Calculated properties

With r2SCAN+rVV10, we obtain for AuF (#62) a root mean square displacement (RMSD) of Au along the crystallographic a axis at 298 K of 0.091 Å, a b-axis RMS displacement of Au at 298 K of 0.075 Å, a root-mean-square displacement of gold along the c axis at 298 K of 0.109 Å, a root mean square displacement (RMSD) of F along the crystallographic a axis at 298 K of 0.108 Å, a b-axis RMS displacement of F at 298 K of 0.093 Å and a root-mean-square displacement of fluorine along the c axis at 298 K of 0.145 Å.
Calculations on CaSb<sub>4</sub>Te<sub>7</sub> (#164) with r2SCAN+rVV10 yield a root-mean-square displacement of calcium along the c axis at 298 K of 0.112 Å, an rms vibrational amplitude of calcium in a direction perpendicular to c at 298 K of 0.104 Å, a root-mean-square displacement of antimony along the c axis at 298 K of 0.141 Å, an rms vibrational amplitude of antimony in a direction perpendicular to c at 298 K of 0.111 Å, a root-mean-square displacement of tellurium along the c axis at 298 K of 0.117 Å and an rms vibrational amplitude of tellurium in a direction perpendicular to c at 298 K of 0.102 Å.
With r2SCAN meta-GGA, we obtain for ordered ZnSn<sub>0.5</sub>Si<sub>0.5</sub>P<sub>2</sub> (#82) a root-mean-square displacement of phosphorus along the c axis at 298 K of 0.082 Å and an rms vibrational amplitude of phosphorus in a direction perpendicular to c at 298 K of 0.082 Å.
Calculations on LaYO2(CN2) (P3m1) with r2SCAN meta-GGA yield a root-mean-square displacement of lanthanum along the c axis at 298 K of 0.079 Å, an rms vibrational amplitude of lanthanum in a direction perpendicular to c at 298 K of 0.073 Å, a root-mean-square displacement of yttrium along the c axis at 298 K of 0.073 Å, an rms vibrational amplitude of yttrium in a direction perpendicular to c at 298 K of 0.078 Å, a root-mean-square displacement of carbon along the c axis at 298 K of 0.082 Å and an rms vibrational amplitude of carbon in a direction perpendicular to c at 298 K of 0.096 Å.
Calculations on NaSmTe2 (R-3m) with r2SCAN+rVV10 yield a root-mean-square displacement of sodium along the c axis at 298 K of 0.148 Å, an rms vibrational amplitude of sodium in a direction perpendicular to c at 298 K of 0.159 Å, a root-mean-square displacement of samarium along the c axis at 298 K of 0.122 Å, an rms vibrational amplitude of samarium in a direction perpendicular to c at 298 K of 0.100 Å, a root-mean-square displacement of tellurium along the c axis at 298 K of 0.109 Å and an rms vibrational amplitude of tellurium in a direction perpendicular to c at 298 K of 0.105 Å.
Calculations on CaMn4Al8 (I4/mmm) with r2SCAN meta-GGA yield a root-mean-square displacement of calcium along the c axis at 298 K of 0.089 Å, an rms vibrational amplitude of calcium in a direction perpendicular to c at 298 K of 0.080 Å, a root-mean-square displacement of manganese along the c axis at 298 K of 0.068 Å, an rms vibrational amplitude of manganese in a direction perpendicular to c at 298 K of 0.072 Å, a root-mean-square displacement of aluminum along the c axis at 298 K of 0.088 Å and an rms vibrational amplitude of aluminum in a direction perpendicular to c at 298 K of 0.080 Å.
With r2SCAN+rVV10, we obtain for BaSe<sub>3</sub> (#113) a root-mean-square displacement of barium along the c axis at 298 K of 0.101 Å, an rms vibrational amplitude of barium in a direction perpendicular to c at 298 K of 0.124 Å, a root-mean-square displacement of selenium along the c axis at 298 K of 0.120 Å and an rms vibrational amplitude of selenium in a direction perpendicular to c at 298 K of 0.110 Å.
With r2SCAN meta-GGA, we obtain for Al<sub>2</sub>Si<sub>2</sub>Y (#164) a root-mean-square displacement of yttrium along the c axis at 298 K of 0.075 Å, an rms vibrational amplitude of yttrium in a direction perpendicular to c at 298 K of 0.083 Å, a root-mean-square displacement of aluminum along the c axis at 298 K of 0.087 Å, an rms vibrational amplitude of aluminum in a direction perpendicular to c at 298 K of 0.089 Å, a root-mean-square displacement of silicon along the c axis at 298 K of 0.082 Å and an rms vibrational amplitude of silicon in a direction perpendicular to c at 298 K of 0.080 Å.
Calculations on AsLiMgO<sub>4</sub> (#62) with r2SCAN meta-GGA yield a root mean square displacement (RMSD) of As along the crystallographic a axis at 298 K of 0.066 Å, a b-axis RMS displacement of As at 298 K of 0.069 Å, a root-mean-square displacement of arsenic along the c axis at 298 K of 0.061 Å, a root mean square displacement (RMSD) of O along the crystallographic a axis at 298 K of 0.088 Å, a b-axis RMS displacement of O at 298 K of 0.089 Å and a root-mean-square displacement of oxygen along the c axis at 298 K of 0.079 Å.
Calculations on CaMg2ZnF8 (Cmmm) with r2SCAN meta-GGA yield a root mean square displacement (RMSD) of Ca along the crystallographic a axis at 298 K of 0.109 Å, a b-axis RMS displacement of Ca at 298 K of 0.085 Å, a root-mean-square displacement of calcium along the c axis at 298 K of 0.077 Å, a root mean square displacement (RMSD) of Mg along the crystallographic a axis at 298 K of 0.081 Å, a b-axis RMS displacement of Mg at 298 K of 0.094 Å and a root-mean-square displacement of magnesium along the c axis at 298 K of 0.080 Å.
Calculations on F<sub>6</sub>InMnMo (#163) with r2SCAN+U yield a root-mean-square displacement of fluorine along the c axis at 298 K of 0.208 Å and an rms vibrational amplitude of fluorine in a direction perpendicular to c at 298 K of 0.168 Å.
With r2SCAN+U, we obtain for KCoPO<sub>4</sub>·H<sub>2</sub>O (#7) a root mean square displacement (RMSD) of O along the crystallographic a axis at 298 K of 0.103 Å, a b-axis RMS displacement of O at 298 K of 0.114 Å and a root-mean-square displacement of oxygen along the c axis at 298 K of 0.107 Å.
Calculations on Na<sub>2</sub>O<sub>7</sub>P<sub>2</sub>Pd (#15) with r2SCAN meta-GGA yield a root mean square displacement (RMSD) of P along the crystallographic a axis at 298 K of 0.086 Å, a b-axis RMS displacement of P at 298 K of 0.082 Å, a root-mean-square displacement of phosphorus along the c axis at 298 K of 0.090 Å, a root mean square displacement (RMSD) of O along the crystallographic a axis at 298 K of 0.106 Å, a b-axis RMS displacement of O at 298 K of 0.113 Å and a root-mean-square displacement of oxygen along the c axis at 298 K of 0.118 Å.
With r2SCAN+rVV10, we obtain for Sr5CaTe6 (C2/m) a root mean square displacement (RMSD) of Sr along the crystallographic a axis at 298 K of 0.109 Å, a b-axis RMS displacement of Sr at 298 K of 0.109 Å, a root-mean-square displacement of strontium along the c axis at 298 K of 0.109 Å, a root mean square displacement (RMSD) of Ca along the crystallographic a axis at 298 K of 0.116 Å, a b-axis RMS displacement of Ca at 298 K of 0.116 Å and a root-mean-square displacement of calcium along the c axis at 298 K of 0.117 Å.
With r2SCAN meta-GGA, we obtain for AlSi<sub>2</sub>Y<sub>2</sub> (#71) a root mean square displacement (RMSD) of Y along the crystallographic a axis at 298 K of 0.070 Å, a b-axis RMS displacement of Y at 298 K of 0.072 Å, a root-mean-square displacement of yttrium along the c axis at 298 K of 0.065 Å, a root mean square displacement (RMSD) of Al along the crystallographic a axis at 298 K of 0.075 Å, a b-axis RMS displacement of Al at 298 K of 0.088 Å and a root-mean-square displacement of aluminum along the c axis at 298 K of 0.096 Å.
Calculations on B<sub>6</sub>O<sub>18</sub>RhSr<sub>6</sub>Y (#148) with r2SCAN meta-GGA yield a root-mean-square displacement of strontium along the c axis at 298 K of 0.080 Å, an rms vibrational amplitude of strontium in a direction perpendicular to c at 298 K of 0.086 Å, a root-mean-square displacement of yttrium along the c axis at 298 K of 0.069 Å, an rms vibrational amplitude of yttrium in a direction perpendicular to c at 298 K of 0.076 Å, a root-mean-square displacement of rhodium along the c axis at 298 K of 0.055 Å and an rms vibrational amplitude of rhodium in a direction perpendicular to c at 298 K of 0.065 Å.